First-principles data

At the SCAN+rVV10 level, Hg substituting for In (9-fold site) in Y3PtIn5 (space group P31m) (1 in 15) (remark: doubtful: it includes the strain energy of another functional's geometry) shows a substitutional energy of -0.28 eV.
At the r2SCAN+D3(BJ)-ATM level, H substituting for O (site 2 of 3) in Ba2WO3F4 (space group Cc) (1 in 12) shows a substitutional energy of 4.26 eV.
At the r2SCAN+D3(BJ)-ATM level, a Si-for-N substitution in tetragonal In4NAs3 (space group P-4m2) (1 in 4) shows a substitutional energy of 0.21 eV.
At the HSE06 hybrid DFT level, a Sc-for-Y substitution (next to 1 Ni and 6 Pt) in monoclinic Y3Pt2Ni (space group P2_1/m) (1 in 12) shows a substitutional energy of 0.15 eV.
At the SCAN level, a Cl-for-O substitution in cubic Sr3AlO (space group Pm-3m) (1 in 8) (remark: doubtful: it includes the strain energy of another functional's geometry) shows a substitutional energy of 2.46 eV.
According to r2SCAN meta-GGA, a Hf-for-Lu substitution in fergusonite lutetium tantalate (space group C2/c) (1 in 4) has a substitutional energy of 2.10 eV.
According to optB88-vdW, In substituting for Cd (site 2 of 2) in Mg3Cd3Zn2Se8 (space group P-4) (1 in 6) (remark: doubtful: it includes the strain energy of another functional's geometry) has a substitutional energy of 0.85 eV.
At the r2SCAN+SOC level, a Ga-for-Ge substitution (site 2 of 2) in orthorhombic Sr2AuGe3 (space group Fmmm) (1 in 12) (remark: doubtful: it includes the strain energy of another functional's geometry) shows a substitutional energy of -0.06 eV.
According to r2SCAN meta-GGA, a Pb-for-Sn substitution (site 2 of 3) in monoclinic Sn3Si13 (space group Pm) (1 in 6) has a substitutional energy of 0.68 eV.
According to DFT (PBEsol), O substituting for N (site 3 of 4) in Ta3W3C2N4 (space group P3m1) (1 in 16) has a substitutional energy of 0.24 eV.
According to DFT (PBEsol), Cu substituting for Ir in BaIr2 (space group P4332) (1 in 16) has a substitutional energy of 1.11 eV.
At the r2SCAN+rVV10 level, an I-for-Te substitution (site 3 of 5) in trigonal W4Se3Te5 (space group P3m1) (1 in 15) shows a substitutional energy of 1.21 eV.
According to PET-OMAD-S (machine-learned potential), a Li-for-Ag substitution in orthorhombic silver selenate (Ag2SeO4) (space group Fddd) (1 in 8) has a substitutional energy of -3.37 eV.
At the r2SCAN+rVV10+SOC level, a Li-for-Au substitution (site 1 of 2) in tetragonal Au3Ag (space group I4/mmm) (1 in 24) (remark: doubtful: it includes the strain energy of another functional's geometry) shows a substitutional energy of -0.96 eV.
At the DFT (PBEsol) level, a Cl-for-S substitution in hexagonal CsYbS2 (space group P6_3/mmc) (1 in 16) shows a substitutional energy of -1.77 eV.
At the optB88-vdW level, an As-for-Fe substitution (site 2 of 2) in hexagonal BaFeO3 (1 in 6) (remark: doubtful: it includes the strain energy of another functional's geometry) shows a substitutional energy of 1.14 eV.
According to DFT-LDA, a Zn-for-Al substitution in beta-aluminium titanate (1 in 12) (remark: doubtful: it includes the strain energy of another functional's geometry) has a substitutional energy of 6.35 eV.
At the optB88-vdW level, B substituting for C (site 5 of 6) in TiMo3Si2C6 (space group P3m1) (1 in 24) (remark: doubtful: it includes the strain energy of another functional's geometry) shows a substitutional energy of 0.56 eV.
At the PET-OMat-S (machine-learned potential) level, a Pt-for-Pd substitution in monoclinic CaPdSi (space group P2_1/c) (1 in 8) shows a substitutional energy of -0.52 eV.
At the r2SCAN meta-GGA level, a Sb-for-Bi substitution in monoclinic Sr2Bi2O5 (space group P2_1/c) (1 in 8) shows a substitutional energy of -0.62 eV.
At the MACE-MPA-0 (machine-learned potential) level, a Tl-for-Sn substitution (site 2 of 3) in monoclinic SnGeTe2 (space group C2) (1 in 9) shows a substitutional energy of -0.01 eV.
According to SevenNet-0 (machine-learned potential), a Co-for-Ti substitution in monoclinic ZrTiTe4 (space group P2/m) (1 in 4) (remark: doubtful: it includes the strain energy of another functional's geometry) has a substitutional energy of 1.99 eV.
At the DFT-LDA level, Hf substituting for Ta in Ta3Al2C (space group P4132) (1 in 12) (remark: doubtful: it includes the strain energy of another functional's geometry) shows a substitutional energy of -0.24 eV.
At the PET-OMat-S (machine-learned potential) level, Pb substituting for Al (site 1 of 3) in Ni4AuAl3 (space group P4/mmm) (1 in 12) shows a substitutional energy of 3.24 eV.